Simulation summary

Q: What does rev-vdW-DF2 give for Ru(chd)(CO)3 adsorbed on Ru(0001) precovered with 7.5 H per nm² (1.59 nm² cell, chd: 1,3-cyclohexadiene)?
A: The shortest bond from adsorbate Ru to surface Ru is 2.76 Å, the shortest bond from adsorbate C to surface Ru is 2.13 Å, the shortest bond from adsorbate O to surface Ru is 2.14 Å, the longest Ru-C bond length within the adsorbate is 2.26 Å, the longest C-C bond length within the adsorbate is 1.54 Å and the longest C-O bond length within the adsorbate is 1.26 Å.